Computed values

## FePdPt2Ni4 [P-4m2], at 3 GPa
CHGNet 0.3.0 (machine-learned potential) results
average volume per atom: 12.6 Å^3/atom

## CaYPTe [R3m], on the lattice of CaLaPTe
HSE12 results
calculated lowest direct bandgap: 2.685 eV

## Mn3NP [No. 63], ferromagnetic order
r²SCAN+rVV10 results
net magnetic moment μ: 1.63 μ_B/atom

## Sc3AlN4 [No. 10]
r2SCAN results
average volume per atom: 10.7 Å^3/atom

## ZrZnPbAl [No. 47], under biaxial strain of -2.4% in the (001) plane
LDA (VWN) results
calculated band gap: 0.00 eV

## Y5N3O3 [Pmm2]
HLE16 results
electron effective mass: 1.08 mₑ

## Ti4GaSiC2 [No. 187]
PBEsol results
ΔHf: -0.87 eV atom⁻¹

## n-butane (C4H10), under biaxial strain of -2.4% in the (001) plane
HSE06+BSE results
binding energy of the lowest zero-momentum exciton: 1.861 eV
energy of the lowest optically active exciton: 7.293 eV
refractive index n at 589 nm with electron-hole interaction: 1.652

## BaBiAlS4 [C2/m]
HSE06 results
calculated band gap: 2.34 eV

## CsNaCd2P2 [No. 99]
r2SCAN results
average volume per atom: 28.1 Å^3/atom

## BiSb2Te4 [No. 166]
r²SCAN+rVV10 results
calculated band gap: 0.00 eV

## ZrMn2Pd9 [No. 123]
OFR2 results
remark: doubtful: it includes the strain energy of another functional's geometry
ΔHf: -0.45 eV atom⁻¹